Simulation summary

[r2SCAN+rVV10+SOC] Pb2SnSTe2 [P3m1], (11-20) surface, 4.4 Å film: surface energy γ = 0.28 J/m²
[DFT (r2SCAN)] Cu2SnS3 [Cmc21], (100) surface, 11.4 Å film: surface energy γ = 0.28 J/m²
[HSE12s] tetragonal Ca1 Ir2 Sc1 Ta1(100) slab [I-4m2, no. 119], 8.7 Å slab (remark: doubtful: it includes the strain energy of another functional's geometry): surface energy γ = 1.60 J/m²
[hybrid DFT (HSE06)] trigonal Cd3 S1 Te2(11-20) slab [P3m1, no. 156], 4.4 Å slab: surface energy γ = 0.18 J/m²
[MACE-MPA-0 (machine-learned potential)] monoclinic Al3 Cu1 Y2(010) slab [Cm, no. 8], 6.6 Å slab: surface energy γ = 1.22 J/m²
[DFT (r2SCAN)] LaAg5Zn7 [C2], (100) surface, 4.6 Å film: surface energy γ = 1.07 J/m²
[vdW-DF-cx] tetragonal Au3 Y4 Zn1(110) slab [P4/mmm, no. 123], 7.5 Å slab (remark: doubtful: it includes the strain energy of another functional's geometry): surface energy γ = 1.45 J/m²
[MACE-MPA-0+D3(BJ) (machine-learned potential)] orthorhombic Ag1 O2 Rb1(100) slab [Cmcm, no. 63], 4.6 Å slab: surface energy γ = 0.32 J/m²
[r2SCAN+D3(BJ)] CuCd2InSe4 [Cm], (010) surface, 10.5 Å film: surface energy γ = 0.48 J/m²
[DFT (PBEsol)] YGe [Pnma], (100) surface, 7.9 Å film: surface energy γ = 1.69 J/m²
[hybrid DFT (HSE06)] orthorhombic Bi1 Ge1 Y1(001) slab [Cmcm, no. 63], 6.2 Å slab (remark: doubtful: it includes the strain energy of another functional's geometry): surface energy γ = 0.87 J/m²
[DFT (LDA)] rhombohedral Ni1 O6 Y2 Zn1(11-20) slab [R-3, no. 148], 8.1 Å slab (remark: doubtful: it includes the strain energy of another functional's geometry): surface energy γ = 1.54 J/m²